Computed values

transition-state theory on r2SCAN+rVV10 run on amorphous SiO2, one NH3 molecule, at one cell's bottleneck, in a ring of 12 Si and 12 O atoms, centred 2.2 Å from the nearest atom of the undisturbed glass, closest contact H to O 2.10 Å (remark: not checked against measurements; a learned potential made the glass; may hold only below about 10^3 Pa; a lower path may be missing; uncertain by an order of magnitude or more; a real film may be far more permeable) finished: log10 of that cell's dilute-gas permeability in mol/(m s Pa) at 25 °C = -24.0